The (010) surface of TaTe$_{5}$ (No. 63) was studied in vdW-DF-cx, where its work function equals 4.31 eV.

Within DFT (r2SCAN), CuGa$_{5}$Se$_{8}$ (No. 111) is found to have a formation energy of -0.67 eV per atom.